(110) boundary between ferroelectric domains with polarizations 180° apart in tetragonal KNbO3, ε_11 = ε_22 = -3%, P ∥ x_3 by r2SCAN (remark: the same calculation in r2SCAN+rVV10 missed its lab check) -> wall width 2ξ of a tanh profile 2.8 Å